DFT results

Crystal; Case; Method; Result
polar o-ZrO2 with 6.25% of the cations replaced by Y and 1.56% of the O sites left vacant as compensation; (111) film at +1% biaxial strain, one quasi-random Zr30Y2O63 cell; r²SCAN+rVV10; "effective coordination number of Y 6.4; mean bond length of Y 2.269 Å; effective coordination number of Zr 6.6; mean bond length of Zr 2.149 Å; effective coordination number of O 3.4; mean bond length of O 2.153 Å"
O-deficient, Y-doped monoclinic HfO2 (P21/c), 6.25% of cation sites holding Y and 1.56% of O sites empty for charge neutrality; clamped to the polar phase's (001) plane at +2% biaxial strain, in its own lowest orientation, one quasi-random Hf30Y2O63 cell; r²SCAN+rVV10; "effective coordination number of Y 6.3; mean bond length of Y 2.232 Å; effective coordination number of Hf 6.6; mean bond length of Hf 2.123 Å; effective coordination number of O 3.4; mean bond length of O 2.129 Å"